transition-state theory on r2SCAN+rVV10 gives the reaction [C6H5N]H* + TiCl4 → [C6H5N]TiCl3* + HCl at a full inhibitor layer of aniline (bound by aniline → C6H6N* + ½ H2; 4.5 per nm²), less one molecule per cell, on TiN (100), bare (1.78 nm² cell, gas at 10 Pa) (remark: not checked against measurements; a lower path may exist; from a constrained structure, not a true saddle; the top may be a constrained point on the way into the layer; with estimated vibrations) a log10 of the net rate per site in s⁻¹, ignoring competing reactions (150 °C) of -17.9, a log10 of the net rate per site in s⁻¹, ignoring competing reactions (250 °C) of -11.9 and a log10 of the net rate per site in s⁻¹, ignoring competing reactions (350 °C) of -7.9.